1. INaO6Pb2 [P21/c], phosphorus dopant on an oxygen site (P_O) (site 1 of 3), 1 in 24: DFT (LDA) (remark: doubtful: it includes the strain energy of another functional's geometry) substitution energy 4.81 eV
2. NiPV [P-62m], arsenic dopant on a phosphorus site (As_P) (3-fold site), 1 in 9: AM05 N(E) within ~0.4 eV of EF 0.950 states/eV per atom
3. Ag8Y3(110) surface [C2/m], 7.6 Å film: DFT (PBEsol) (remark: doubtful: the cells may differ in a second way, such as a distortion that only some of them made, so their differences needn't come from the stated change) E_surf 1.04 J/m^2
4. Cu3Au-type Pt3V: AM05 N(E) within ~0.4 eV of EF 1.034 states/eV per atom, degree of spin polarisation around EF 65.52 %, maximum spin magnetic moment on a single atom 1.366 Bohr magnetons [measured: Pt3V (phase not stated): ordered moment = 1 μB (for V, 1.7 K, atomically ordered)]